First-principles data

Q: What does r2SCAN give for RbAgIn2Te4 (space group C2/c, no. 15)?
A: The E_form is -0.64 eV/atom.

Q: What does r2SCAN give for Ti5Sb3 (space group P6_3/mcm, no. 193)?
A: The E_form is -0.54 eV/atom.

Q: What does r2SCAN give for Ca2ZnAs2 (space group Cmc2_1, no. 36)?
A: The E_form is -1.17 eV/atom.

In experiments on Tm2O3 (Ia-3), the formation enthalpy is -1899.9 kJ/mol (298 K).
Task: estimate the r2SCAN result for monoclinic Tm2O3.
Answer: E_form -3.96 eV/atom

Task: estimate the r2SCAN result for BeMoO4 (space group P3121).
Answer: E_form -2.37 eV/atom

Q: What does r2SCAN give for Er2HfS5 (space group C2/m, no. 12)?
A: The E_form is -2.15 eV/atom.

Q: What does r2SCAN+rVV10 give for K3NaMg2Si2O8 (space group P-4, no. 81)?
A: The E_form is -2.69 eV/atom.

Task: estimate the r2SCAN result for Li3CuZn2Ge2 (space group P-4m2, no. 115).
Answer: E_form -0.22 eV/atom

Task: estimate the r2SCAN+U result for RhIr2V3O12 (space group Imm2).
Answer: E_form -1.72 eV/atom

Q: What does r2SCAN give for Pd4GaTh2O3 (space group I4/mmm, no. 139)?
A: The E_form is -2.18 eV/atom.

Task: estimate the r2SCAN+U result for PdWO4 (space group Pnma, no. 62).
Answer: E_form -1.53 eV/atom

Task: estimate the r2SCAN+U result for CdZnNi2Pt2O8 (space group C222_1, no. 20).
Answer: E_form -1.14 eV/atom